DFT results

Within r2SCAN, γ-TiAl in P4/mmm is found to have a mean ε2 of the transitions between bands from 800 to 2500 nm of 27.9, a mean absorption of a small sphere in water from 700 to 1350 nm of 6.8 μm² per μm³ and a mean absorption of a small sphere in water from 400 to 700 nm of 16.1 μm² per μm³. Pd15P2 in R-3 was studied in r2SCAN, where its mean ε2 of the transitions between bands from 800 to 2500 nm equals 47.0, its mean absorption of a small sphere in water from 700 to 1350 nm equals 4.1 μm² per μm³ and its mean absorption of a small sphere in water from 400 to 700 nm equals 17.2 μm² per μm³.